Computed values

| crystal | space group | case | method | nearest-neighbor Cl–Ga distance (3 Ga atoms) [Å] | Cl–Ga bond-stretching force constant (3 nearest Ga neighbours) [eV/Å²] | separation between chlorine and its 4th closest neighboring gallium atom [Å] | Cl–Ga stretching force constant for the 4th nearest Ga atom [eV/Å²] |
|---|---|---|---|---|---|---|---|
| wurtzite GaN | P63mc | Cl on N's site, charge +2 | HSE06 | 2.34 | 4.0 | 2.41 | 2.8 |